DFT results

cubic Ba2AlMoO6 (#225) was studied in r2SCAN, where its maximum local magnetic moment equals 0.58 μ_B, its volume magnetization μ0M equals 0.09 T, its magnitude of the spin polarization at the Fermi level equals 100 % and its energy change from FM to the most stable non-FM ordering equals 29 meV per magnetic atom. hexagonal Li12BaCa4 (#187) was studied in r2SCAN, where its total magnetic moment per atom equals 0.0 Bohr magnetons per atom. When IBr (Cmc21) is measured, the formation enthalpy is -10.5 kJ/mol (298 K). orthorhombic iodine bromide (IBr) (#63) was studied in optB86b-vdW, where its E_f equals -0.1 eV per atom. rhombohedral aluminum metaphosphate (AlP3O9) (#155) was studied in r2SCAN, where its r2SCAN-calculated ε_inf equals 2.09.